Computed values

Task: estimate the vdW-DF3-opt2 result for the H(i)× defect in filled beta-Mn-type Ni2Mo3N (24-atom cell).
Answer: electronic DOS in a window of about ±0.4 eV centered on the Fermi energy 0.578 states/eV per atom

Task: estimate the optB88-vdW result for the As(Co) defect in A15 CoV3 (1 in 8) (remark: doubtful: the average over energy may be far from the value at the Fermi level itself, and can even change the other way).
Answer: electronic DOS in a window of about ±0.4 eV centered on the Fermi energy 1.090 states/eV per atom

Q: What does SOGGA give for Bi substituting for Ru in Ba3ZrRu2O9 (P63/mmc) (1 in 4)?
A: The electronic DOS in a window of about ±0.4 eV centered on the Fermi energy is 0.435 states/eV per atom.

Task: estimate the DFT (r2SCAN) result for Pb substituting for Sb in Pd6SiSb2 (P31m) (1 in 12).
Answer: electronic DOS in a window of about ±0.4 eV centered on the Fermi energy 0.313 states/eV per atom

Task: estimate the hybrid DFT (HSE06) result for a vanadium-on-W substitution in alpha-tungsten diphosphide (1 in 12).
Answer: electronic DOS in a window of about ±0.4 eV centered on the Fermi energy 0.254 states/eV per atom

Task: estimate the rVV10 result for the As(Se) defect in trigonal Mo3TaS7Se (P3m1) (1 in 4).
Answer: electronic DOS in a window of about ±0.4 eV centered on the Fermi energy 0.325 states/eV per atom

Task: estimate the r²SCAN+SOC result for the Zr(Pd) defect in B2 AlPd (1 in 16).
Answer: electronic DOS in a window of about ±0.4 eV centered on the Fermi energy 0.399 states/eV per atom

Task: estimate the rVV10 result for P substituting for Se (site 1 of 2) in 4Hb-TaSe2 (P63/mmc) (1 in 24).
Answer: electronic DOS in a window of about ±0.4 eV centered on the Fermi energy 0.571 states/eV per atom